ωB97X-D3(BJ) predicts that gaseous TaHCl4⁻ (doublet, anion of: tetrachlorohydridotantalum) has a vibrational zero-point energy of 0.299 eV, a lowest harmonic wavenumber ν̃_min of 59 1/cm and a maximum harmonic vibrational wavenumber of 1902 1/cm.